Simulation summary

At the r²SCAN on r²SCAN+rVV10 geometries level, the adsorbed product of the step OMe* → O* + CH3* (earlier: OMe is adsorbed alone) on bare Al(111) (coverage 0.91 per nm²) (remark: the product may have lower forms) shows a work function with the adsorbate of 4.16 eV.

At the r²SCAN on r²SCAN+rVV10 geometries level, a surface Ir atom (bonded to 9 Ir, and to C of the adsorbate; 0.2 Å above the adsorbate-free surface's top heavy atom) beside the adsorbed product of the step Ni(CO)4 → Ni(CO)3* + CO* on bare Ir(111) slab (θ = 0.98 nm⁻²) (remark: the product may have lower forms) shows a Bader charge of Ir (ground state) of 0.09 e and a Bader charge of Ir (with the core hole, counting its charge) of -0.07 e.

At the ωB97M-V/C-PCM//B3LYP-D4 level, Si-O bond breaking by HF(aq) in SiO$_{2}$ modeled as a Si(OH)F$_{2}$-OSiH$_{3}$ cluster (associative pathway, 2 additional explicit waters, etchant concentration 1 mol/L) (remark: this method missed its lab check) shows a Gibbs energy barrier at 25 °C (largest rise from the reactants or any minimum reached first) of 47.9 kJ/mol and a log10 of the Eyring rate per bond in s⁻¹ (25 °C, 1 mol/L of etchant) of 4.4.

At the RPBE level, bcc Ta Σ3 (111)[1$\bar{1}$0] symmetric tilt grain boundary containing Si solute (areal solute density 1/0.76 nm⁻²) (remark: the same calculation in r2SCAN missed its lab check) shows a segregation energy from a substitutional site in bulk Ta (negative if bound) (most stable site) of -1.63 eV.